Computed values

ligand-exchange equilibrium [Zr(OH)4(H2O)2] + C3H6O3 ⇌ [Zr(C3H4O3)(OH)2(H2O)3] + H2O in water, ligand, in any protonation state: L-lactate by r2SCAN-D4/SMD//B3LYP-D4 with no outer waters (remark: not checked against measurements, and ωB97M-V/SMD's mean absolute error on binding constants is 8.1 log units) => common logarithm of the reaction equilibrium constant at 25 °C 5.8
α-alumina (space group R-3c), germanium–hydrogen defect pair (Ge_Al–H_i), charge -1, C3 symmetry, local vibrational mode: the highest of 2, mainly a stretch of Ge-H by PBEsol at r2SCAN's lattice (remark: rough, as the stretch pulls hard on its neighbours) => harmonic frequency 2403 cm⁻¹
pair of neutral Br and Xe atoms in vacuum, lowest state found, E(AB) − E(A) − E(B) by scalar-relativistic CCSD(T) (remark: not checked against measurements) => interaction energy at a separation of 0.8 Å 580.0 eV, interaction energy at a separation of 0.9 Å 366.5 eV, interaction energy at a separation of 1 Å 242.0 eV, interaction energy at a separation of 1.1 Å 165.3 eV, interaction energy at a separation of 1.2 Å 114.6 eV, interaction energy at a separation of 1.3 Å 79.82 eV
aqueous SiH(GeH3)2-SiH3, before any attack on the bond shown by the dash by ωB97M-V/SMD//B3LYP-D4 => Si–Si(leaving group) Wiberg bond index 1, IAO atomic charge at the Si centre 0.09 e, intrinsic atomic orbital (IAO) charge of the departing silicon 0.41 e, orbital energy of the HOMO -9.526 eV, E_LUMO (possibly a diffuse state) 1.182 eV
breakdown of CCHCCHC already adsorbed on nickel (111) into CCHC* and CHC* by rev-vdW-DF2 => C–C separation in the transition state of the bond undergoing scission 2.15 Å, absolute value of the transition-state imaginary frequency, frozen slab 282 cm⁻¹, q_Bader(ads) at the TS -1.22 e, ΔE_ZPE‡ for the forward reaction -0.09 eV
InGaZnO4 (amorphous, low density, 4.75 g/cm³), O atom (bonded to 1 In, 1 Ga and 1 Zn; 2.80 Å from the defect) at interstitial H (charge -1; as a hydroxyl; nearest metals Zn at 2.5 Å, Zn at 2.5 Å, Zn at 3.2 Å, Ga at 3.6 Å and In at 3.6 Å) by r2SCAN meta-GGA (remark: such values missed their lab check; a learned potential made the glass; metals trap two of the electrons, and in HSE06 such forms are almost never as stable as charge +1) => electric quadrupole coupling constant C_Q of the O-17 nucleus 3.79 MHz, η (EFG) 0.17
bilayer of WSSe (S-W-Se from the bottom) on WSSe (Se-W-S from the bottom) midway between AbA BaB and AbA CbC stacking, bottom-up stacking notation, uppercase anions by DFT-LDA (remark: not checked against measurements) => ΔE relative to AbA BaB stacking 24.25 meV per unit cell, interlayer spacing d (between the facing atomic planes) 3.071 Å
a-HfO2 with a surface OH coverage of 6.7 per nm², reaction CH3S* + H* → MeSH at a full inhibitor layer of methanethiol (bound by MeSH + OH* → CH3S* + H2O; 3.3 per nm²), cell footprint 1.19 nm² by transition-state theory on optB88-vdW//r2SCAN+rVV10 (remark: r2SCAN+rVV10 missed its lab check on layers' densities and losses; an unconfirmed saddle; one patch of a glass that a learned potential made; with estimated vibrations) => base-10 logarithm of the per-site net rate in s⁻¹ at 150 °C, assuming no competing reactions -5.8, base-10 logarithm of the per-site net rate in s⁻¹ at 250 °C, assuming no competing reactions -1.4, base-10 logarithm of the per-site net rate in s⁻¹ at 350 °C, assuming no competing reactions 1.5, base-10 logarithm of the per-site net rate in s⁻¹ at 450 °C, assuming no competing reactions 3.6
reaction Al(Me-amd)* → Al* + Me-amd* on Al/Ni-terminated NiAl(110), Me-amd: N,N'-dimethylacetamidinate by rev-vdW-DF2 (remark: the saddle has no imaginary mode on a rigid slab; DFT didn't follow the whole path) => transition-state Al–N bond length for the bond being broken 3.30 Å, q_Bader(ads) at the TS -0.28 e, ΔE_ZPE‡ for the forward reaction 0.00 eV
Se-substitutional Cl in freestanding ML 2H-MoSe2 by HSE06 hybrid DFT (remark: such values missed their lab check) => charge-state transition level (0/+) referenced to the VBM 1.20 eV, charge-state transition level (0/+) under the CBM 0.78 eV, vacuum-referenced (+1/0) charge transition level -4.52 eV
gaseous TaCl5(SMe2) by PBE0-D3(BJ) => magnitude of the dipole moment 4.78 D, HOMO energy, E_HOMO -8.15 eV, theoretical energy difference between the LUMO and the HOMO 4.95 eV, zero point energy 222.2 kJ mol⁻¹, S° at T = 298 K 519 J/(mol K), wavenumber of the strongest IR-active mode in the harmonic approximation 355 cm⁻¹
methylated amorphous SiO2 (a model of SiOCH), with 2.8 Si-CH3 and 1.4 OH per nm², reaction C2H3O2* + H2 → AcOH + H* at a full inhibitor layer of acetic acid (bound by AcOH + OH* → C2H3O2* + H2O; 0.7 per nm²), 1.45 nm² cell, gas at 10 Pa by transition-state theory on optB88-vdW//r2SCAN+rVV10 (remark: r2SCAN+rVV10 missed its lab check on layers' densities and losses; one patch of a glass that a learned potential made; the slab may have a lower form) => base-10 logarithm of the per-site net rate in s⁻¹ at 150 °C, assuming no competing reactions -15.7, base-10 logarithm of the per-site net rate in s⁻¹ at 250 °C, assuming no competing reactions -12.3, base-10 logarithm of the per-site net rate in s⁻¹ at 350 °C, assuming no competing reactions -9.9, base-10 logarithm of the per-site net rate in s⁻¹ at 450 °C, assuming no competing reactions -8.3
Ta (space group Im-3m), Au on Ta's site next to a vacancy of Ta, in the lowest form on its migration path by RPBE (remark: the same calculation in PBEsol missed its lab check) => minimum principal component of the elastic dipole tensor (positive = expansive) -11.5 eV, P2, elastic dipole tensor eigenvalue with P1 ≤ P2 ≤ P3 (positive for expansion) -11.5 eV, maximum eigenvalue of the elastic dipole tensor Pij (positive = expansive) -10.6 eV
amorphous Si3N4 surface with 4.3 NH2 nm⁻² and 4.3 NH nm⁻², trichloro(cyclopentadienyl)hafnium adsorbed, cell footprint 1.16 nm² by transition-state theory on rev-vdW-DF2//r2SCAN+rVV10 (remark: not checked against measurements; one patch of a glass that a learned potential made; the slab has a lower form) => Ea(molecular desorption, 250 °C) in the Arrhenius rate law 1.15 eV, log10 k_des (k_des in s⁻¹) for desorption of the intact molecule at 150 °C 6.0, log10 k_des (k_des in s⁻¹) for desorption of the intact molecule at 250 °C 8.6, log10 k_des (k_des in s⁻¹) for desorption of the intact molecule at 350 °C 10.4, log10 k_des (k_des in s⁻¹) for desorption of the intact molecule at 450 °C 11.7
CF2 adsorbed on θ-TaN(0001), with a full layer of NH in the places of the next N, coverage 1.12 per nm², intact by rev-vdW-DF2 (remark: an idealized termination; at best metastable, as a reacted form is lower in r2SCAN+rVV10; a bond of the surface opens) => minimum C-N distance between adsorbate C and surface N 1.25 Å
reaction H2* + O* → OH* + H* on Mo(110) precovered with 8.0 O per nm², 1.12 nm² of surface per periodic cell by harmonic transition-state theory on rev-vdW-DF2 (remark: this method missed its lab check on clean surfaces' barriers; the layer rearranges into a higher form than its reference, and a lower one may exist) => 200 °C forward rate constant per site at unit coverages, log10(k/s⁻¹) 2.0, 300 °C forward rate constant per site at unit coverages, log10(k/s⁻¹) 3.4, 400 °C forward rate constant per site at unit coverages, log10(k/s⁻¹) 4.4, log10 kb (s⁻¹ per site, unit coverages) at 300 °C 4.7
4H-SiC(0001), with one OH on each top Si atom, ordered monolayer of the aminosilane C22H49NSi (O-H* + R-SiMe2(NMe2) → O-SiMe2R* + HNMe2, R = octadecyl), 2.44 molecules per nm², 1 per cell by rev-vdW-DF2 (remark: not checked against measurements; on the hexagonally stacked one of this polytype's two terraces) => reaction energy per molecule relative to the uncoated surface and gas-phase molecules (negative = favorable) -1.40 eV, monolayer formation energy per unit area from the uncoated surface and the gas (negative if favourable) -3.4 eV/nm²
Rh–I bond cleavage on electron attachment to gas-phase RhI giving I⁻ and neutral Rh by ωB97M-V//ωB97X-D3(BJ) (remark: not checked against measurements; a ground state's spin is unsure; an atom's spin-orbit lowering may be too small) => thermochemical threshold at 0 K -0.19 eV
Si–N bond cleavage in the silicon nitride cluster model Si(NHSiH3)2F-NHSiH3 by HF with H3PO4 in aqueous solution, 1 M pre-complexed etchant, +3 explicit H2O, associative route by r2SCAN-D4/SMD//B3LYP-D4 (remark: this method missed its lab check; ωB97M-V's Si-N barriers are far below those from measured etch rates) => maximum Gibbs energy rise from the reactants or any on- or off-path minimum to a later transition state at 25 °C 72.2 kJ mol⁻¹, log10 k (Eyring, per bond, k in s⁻¹, 25 °C, 1 M preassociated etchant) 0.1
cubic gold (Au) (space group Fm-3m), Os substituting for Au at an intrinsic stacking fault (ISF) on (111) by r2SCAN meta-GGA (remark: this method missed its lab check) => Δγ per 1% of sites (dilute random solution estimate) 6.7 mJ/m²
N on O's site in amorphous In-Ga-Zn oxide (In:Ga:Zn = 2:2:1), at an O site originally bonded to Zn at 1.91 Å, In at 2.14 Å, In at 2.18 Å, In at 2.25 Å, Fermi level at the conduction band minimum, against ½N2 and ½O2 by HISS (remark: a learned potential made the glass; not checked against measurements, and a related check on crystals missed; a single hole may be bound too weakly; one site in one model) => charged-state formation energy (q = 0) 5.11 eV
breakdown of CH3C(C)(CH3)NH2 already adsorbed on ruthenium (0001) into CH3C(C)CH3* and NH2* by optB88-vdW//rev-vdW-DF2 (remark: not checked against measurements) => reaction energy with each species adsorbed separately -0.38 eV
extra H atom at the dangling bond of a C atom bound to three Si atoms near the interface of SiO2 on the (0001) and (000-1) faces of 4H-SiC, 0.9 Å deep in 4H-SiC, interface 2, C-face (000-1) 4H-SiC/SiO2 by r2SCAN meta-GGA (remark: one site in one model; this method missed its lab check) => C–H separation at charge state 0 1.098 Å, harmonic C-H stretch frequency at charge 0 3018 cm⁻¹, C-H stretch wavenumber with anharmonic correction, charge 0 2899 cm⁻¹, harmonic C–D stretching frequency, charge state 0 2216 cm⁻¹, anharmonic stretch wavenumber of the C-D bond, charge 0 2151 cm⁻¹
(010) surface of fluorinated β-Ga2O3, 11.6 F atoms/nm², reaction Ga(NMe2)* + F* + Ga(NMe2)3(g) → Ga(NMe2)2* + GaF(NMe2)2(g) at a top Ga atom (originally bonded to 3 F and 2 O), simulation cell with a 1.37 nm² cross-section parallel to the surface by HSE06-D3(BJ)//r2SCAN+rVV10 (remark: not checked against measurements; a state may be metastable; the surface is metastable, as it has a lower form) => reaction energy ΔE for taking up the ligand -0.26 eV
one hafnium atom on an unsupported hexagonal BN monolayer with a 21.8° tilt boundary of five- and seven-membered rings, with B-B bonds by HSE06+rVV10 on r2SCAN+rVV10 geometries (remark: not checked against measurements; an electronic state is unsure) => through-sheet diffusion barrier from the deepest site 2.97 eV
lithium- and gallium-codoped wurtzite ZnO, with 8.33% and 8.33% of cation sites occupied, respectively, cell and ions relaxed to zero stress, single Zn40Li4Ga4O48 SQS cell by DFT (PBEsol) (remark: not checked against measurements) => thickness-extensional coupling factor squared, k_t² 7.4 %
F at the coincidence interface of Mo(110) with Ru(0001), most stable interstitial site, one solute atom per 1.05 nm², matched at 15:16 surface cells, rotated by 24.7°, Ru strained by 3% and 0.9% by r2SCAN meta-GGA (remark: not checked against measurements; an idealized interface, with no sites tried inside the Ru) => E_seg relative to a substitutional site in bulk Mo (negative if bound) -0.82 eV
pair of neutral Al and Sn atoms in vacuum, lowest state found, E(AB) − E(A) − E(B) by scalar-relativistic LDA (remark: not checked against measurements) => interaction energy at a separation of 0.6 Å 707.4 eV, interaction energy at a separation of 0.7 Å 438.5 eV, interaction energy at a separation of 0.8 Å 272.9 eV, interaction energy at a separation of 0.9 Å 168.2 eV, interaction energy at a separation of 1 Å 105.6 eV, interaction energy at a separation of 1.1 Å 67.83 eV
rutile SnO2 (space group P42/mnm), Al on Sn's site next to Nb on Sn's site, charge 0, atom: O with 1 Nb at 1.93 Å, 1 Al at 2.09 Å and 1 Sn at 2.11 Å, 1.9 Å from the defect by PBEsol ΔSCF on r2SCAN geometries (remark: such values missed their lab check) => ΔBE(O 1s) vs. defect-free bulk 0.02 eV
gas-phase abstraction pathway from ReCl5 + H to ReCl4 + HCl by PW6B95-D3(BJ)//ωB97X-D3(BJ) (remark: the same calculation in ωB97M-V missed its lab check on transition metals' reaction enthalpies; strong spin-orbit coupling is left out) => heat of reaction ΔH at 298 K -162.5 kJ mol⁻¹
gas-phase dissociative ionization e⁻ + SiMe2Et → SiMeEt + CH3⁺ + 2 e⁻ by ωB97M-V//ωB97X-D3(BJ) (remark: not checked against measurements) => thermochemical threshold at 0 K 12.30 eV
bare Si(100) p(2×2) surface with tilted dimers, C atom (in C4H13N2Si; bonded to 3 H and N; C-N 1.45 Å) of reacted SiH(NMe2)3 (split into C4H13N2Si (on Si) and C2H6N (on Si)), coverage = 0.85/nm2 by r2SCAN ΔSCF on r2SCAN+rVV10 geometries (remark: its lab check passed, but had no case like this; other products may be lower) => BE(C 1s) relative to E_vac of the surface prior to adsorption (single-line experimental calibration) 291.01 eV